{"compound": "ordered Ga0.75Al0.25P0.75As0.25", "space_group": "Pmm2", "system": "(100) face, 9.7 Å film", "method": "DFT (r2SCAN)", "electron affinity [eV]": 4.36}
{"compound": "Bi2CdCa2", "space_group": "Cmc2_1", "system": "(100) face, 7.1 Å film", "method": "DFT (r2SCAN)", "electron affinity [eV]": 3.67}
{"compound": "tin dioxide (SnO2)", "space_group": "Pnma", "system": "(001) face, 16.9 Å film", "experimental value": "SnO2 (P42/mnm): electron affinity = 4.9 eV", "method": "DFT (PBEsol)", "electron affinity [eV]": 6.69}
{"compound": "LuLiSTe", "space_group": "P3m1", "system": "(11-20) face, 10.2 Å film", "method": "DFT (PBEsol)", "electron affinity [eV]": 3.25}